{"formula": "BaTiF5", "sg": "C2/c", "xc": "r2SCAN+U", "remark": "without LO-TO splitting", "highest phonon wavenumber at q = 0 (without LO–TO splitting) [cm^-1]": 569}
{"formula": "ordered Sb2Te1.5Se1.5", "sg": "Cm", "case": "electrons in the conduction band", "xc": "HSE06 + SOC", "Seebeck coefficient (1e+18 cm⁻³ doping, 900 K) [μV/K]": 9, "Seebeck coefficient (1e+19 cm⁻³ doping, 900 K) [μV/K]": -108, "Seebeck coefficient (1e+20 cm⁻³ doping, 900 K) [μV/K]": -140}
{"formula": "Y2CuInS4", "sg": "Cmcm", "case": "at 300 K", "xc": "DFT (r2SCAN)", "phononic part of the thermal conductivity [W/(m·K)]": 1.1, "lattice thermal conductivity κ_pure of isotopically pure material [W/(m·K)]": 1.1, "lattice thermal conductivity including grain-boundary scattering (100 nm grains) [W/(m·K)]": 0.93, "lattice contribution to the thermal diffusivity [mm²/s]": 0.63, "volumetric heat capacity at constant volume [MJ/(m³ K)]": 1.70, "anharmonic linewidth/frequency (heat-capacity-weighted, %)": 4.2}
{"formula": "ScF3", "sg": "Pm-3m", "case": "hole carriers", "xc": "r2SCAN + SOC", "Seebeck coefficient (1e+18 cm⁻³ doping, 300 K) [μV/K]": 823, "Seebeck coefficient (1e+19 cm⁻³ doping, 300 K) [μV/K]": 624, "Seebeck coefficient (1e+20 cm⁻³ doping, 300 K) [μV/K]": 427, "Seebeck coefficient (1e+21 cm⁻³ doping, 300 K) [μV/K]": 232}